Calculated properties

Within r2SCAN+rVV10, CuCo3Te6 (P-31m) is found to have an E_f of -0.13 eV per atom.